According to PBE0-D3(BJ)/SMD//B3LYP-D4, F⁻-induced Si–O bond scission in the SiO₂ model cluster SiF₃-OSi(OH)F₂ in water (extra explicit waters: 3, etchant: 1 M, mechanism: associative) (remark: this method missed its lab check; in ωB97M-V/SMD it lies below a neighboring minimum, so is no barrier from that side) has a Gibbs free energy of TS3 (H transfer) relative to the separated reactants at 25 °C of -13.7 kJ mol⁻¹.

At the PBE0-D3(BJ)//ωB97X-D3(BJ) level, dissociative electron ionization of gaseous Ni(allyl) to Ni⁺, an allyl radical and 2 electrons (remark: not checked against measurements) shows a thermochemical threshold at 0 K of 9.67 eV.

According to HSE06 on r2SCAN+rVV10 geometries, a free-standing Hf₀.₅Zr₀.₅O₂ slab (parent phase: tetragonal P42/nmc, orientation: (100), cation layers: 8) (Miller indices referred to a 3.6 × 3.6 × 5.2 Å cell, alternating Hf and Zr planes, under +3% biaxial strain, clean surfaces) (remark: not checked against measurements; it may have no barrier to the lower form; only metastable; the k-mesh can miss a band edge) has a VBM depth below the mean vacuum level of the two faces of 7.23 eV, an E_vac − E_CBM averaged over both faces of 1.99 eV and a calculated band gap (counting any surface states) of 5.24 eV.

According to PBEsol + non-self-consistent spin-orbit coupling on rescaled r2SCAN geometries, a suspended 0.56 nm diameter [100]-oriented nanowire of MoSi₂ (I4/mmm, no. 139) (wire stoichiometry Mo₂Si₄, 6 atoms in the 1D unit cell, temperature 300 K, axial current flow) (remark: not checked against measurements; partly reconstructed from the ideal cut; very sensitive to the Fermi level) has a Sharvin conductance of 1.23 G₀, a ballistic conductance per unit area of 0.382 ×10¹⁵ S/m², a bulk-normalized ballistic conductance per area of 3.26 and a conductivity normalised by its bulk value at the same constant τ of 2.20.